{"formula": "PSF3 (thiophosphoryl fluoride)", "sg": "#31", "case": "at a pressure of 4 GPa", "xc": "DD-r2SCANH", "calculated smallest direct gap [eV]": 8.500}